Simulation summary

Q: What does r2SCAN meta-GGA give for Al₅MoNiTi (Pmm2)?
A: The energy of formation is -0.38 eV per atom.